## Mg$_{6}$S$_{3}$SeTe$_{2}$ in Pmm2, orthorhombic, $\mathrm{V_{Mg}}^{0}$ center (site 5 of 6), 24-atom cell, from the pure elements
MACE-MPA-0 (machine-learned potential) results
defect formation energy: 4.46 eV

## SnSi$_{2}$Ge$_{3}$ in Cm, monoclinic, $\mathrm{Sn_{i}}^{0}$ center, 36-atom cell, from the pure elements
PET-OMat-S (machine-learned potential) results
defect formation energy: 2.99 eV

## Al5PAs4 in R3m, neutral P-on-As antisite (site 3 of 4), 40-atom cell, from the pure elements
LDA results
remark: doubtful: it includes the strain energy of another functional's geometry
defect formation energy: -0.21 eV

## In4GaP3As2 in Cm, neutral In vacancy (next to 3 As and 1 P), 30-atom cell, from the pure elements
PBE results
remark: doubtful
defect formation energy: 3.29 eV

## LAO in I4/mcm, tetragonal, $\mathrm{V_{La}}^{0}$ center, 40-atom cell, from the pure elements
SevenNet-0 (machine-learned potential) results
defect formation energy: 11.60 eV

## germanium(IV) nitride in I$\bar{4}$3d, cubic, $\mathrm{V_{Ge}}^{0}$ center, 28-atom cell, N-rich
r²SCAN results
remark: doubtful: it includes the strain energy of another functional's geometry
defect formation energy: 7.72 eV

## trigonal Se in P3221, neutral Cu interstitial, 27-atom cell, from the pure elements
LDA results
remark: doubtful: it includes the strain energy of another functional's geometry
defect formation energy: 0.85 eV

## Ba$_{3}$TaTi$_{2}$O$_{9}$ in P4/mmm, tetragonal, $\mathrm{V_{O}}^{0}$ center (site 2 of 4), 30-atom cell, from the pure elements
r²SCAN results
remark: doubtful: it includes the strain energy of another functional's geometry
defect formation energy: 6.54 eV